Formula & Symmetry & System & Theory & Remark & Electron affinity [eV] \\
\hline
WSeTe & P6$_{3}$mc, hexagonal & 2D sheet, 1-layer-thick film & r2SCAN & doubtful & 3.9 \\
scandium orthoaluminate (11$\bar{2}$0) surface & R3c, rhombohedral & film 10.2 angstroms in thickness & PBE & - & 2.8 \\